DFT results

When the (118) symmetric tilt boundary with tilt axis [1-10] in C11b MoSi2 is calculated with r²SCAN, the shortest Mo–Mo interatomic distance is 2.98 Å, the shortest Mo–Si interatomic distance is 2.41 Å and the shortest Si–Si interatomic distance is 2.28 Å.

We ran r²SCAN on the (22-41) twin boundary in WC-type MoP and found that its shortest Mo–Mo interatomic distance is 2.78 Å, its shortest Mo–P interatomic distance is 2.27 Å and its shortest P–P interatomic distance is 2.65 Å.

When Mo (#229) ([211] tensile deformation with full transverse and shear relaxation) is calculated with r²SCAN, the min. Mo-Mo distance at max. stress (neighbors defined at zero strain) is 2.63 Å and the maximum Mo-Mo distance at maximum stress among pairs that are neighbors at zero strain is 3.52 Å.